Gd on top of BeTe(110) by r²SCAN with HSE06 band edges (remark: this method failed a lab check: a barrier's change between two contacts on one III–V crystal; this method failed a lab check: a barrier's change between two nitrides or other such compounds on Si or Ge; 4f levels left out) → Schottky barrier height for electrons 0.85 eV, Schottky barrier height for holes 1.55 eV